DFT results

crystal & space group & system & method & remark & result \\
\hline
Bi2SSeTe & R3m & sheet, 2 layers & r2SCAN & doubtful & ionisation energy 6.01 eV \\
GaAl$_3$N$_3$P & P3m1 & neutral aluminum-on-gallium antisite (AlGa), simulation box of 32 atoms & PBE+D3(BJ) & - & DOS within ~0.4 eV of E$_F$ 0.064 states/eV per atom \\
TiNiSi$_2$ & - & (100)-oriented film, slab thickness of about 8 Å, surface indexed in the ordered cell & rSCAN & - & DOS within ~0.2 eV of E$_F$ 0.425 states/eV per atom \\
TiTaGeSi$_3$ & C2 & (100) slab, 6.4-Å-thick slab & RPBE & - & work function 4.13 eV \\